TiSi$_{2}$(001) (Strukturbericht C54, clean surface), surface Ti atom (bonded to 8 Si, and to N of the adsorbate; 0.2 Å above the adsorbate-free surface's top heavy atom; one of 2 alike) beside intact adsorbed SiH2(NEt2)2, θ = 0.64 nm⁻²
functional: RPBE ΔSCF on r²SCAN+rVV10 geometries
remark: its lab check passed, but had no case like this; the thin slab distorts; the surface is metastable, as it has a lower form; partly dissociated, with a bond stretched by over 18%
binding energy offset of the titanium 2p3/2 photoemission peak from the substrate's own peak: 0.72 eV

clean TiN(100) slab, surface Ti atom (bonded to 5 N, and to O of the adsorbate; level with the adsorbate-free surface's top heavy atom; one of 2 alike) beside reacted HCOOH (split into CHO2 (on Ti) and H (on N)), θ = 0.86 nm⁻²
functional: r²SCAN ΔSCF on r²SCAN+rVV10 geometries
remark: its lab check passed, but had no case like this; other products may be lower
binding energy offset of the titanium 2p3/2 photoemission peak from the substrate's own peak: 0.25 eV
initial-state contribution to the Ti 2p3/2 core-level shift relative to the substrate peak: 0.38 eV
final-state component of the Ti 2p3/2 CLS (referenced to the substrate line): -0.13 eV

bare Ru(0001), Ti atom (in I3Ti; bonded to 3 I, and to 3 Ru of the surface) of reacted TiI4 (split into I3Ti (on Ru) and I (on Ru)), coverage 0.99 per nm²
functional: PBEsol ΔSCF on r²SCAN+rVV10 geometries
remark: not checked against measurements; other products may be lower; less sure for a transition metal in a compound
core-level Ti 2p3/2 binding-energy shift (relative to Ti bonded to 4 I in gaseous titanium tetraiodide, after adding the adsorbate-free surface's work function): -3.54 eV

clean anatase TiO$_{2}$(101), surface Ti atom (bonded to 5 O, and to O of the adsorbate; 0.7 Å below the adsorbate-free surface's top heavy atom) beside intact adsorbed HCOOH, θ = 0.86 nm⁻²
functional: HSE06 ΔSCF on r²SCAN+rVV10 geometries
remark: less sure for a transition metal in a compound
binding energy offset of the titanium 2p3/2 photoemission peak from the substrate's own peak: 0.13 eV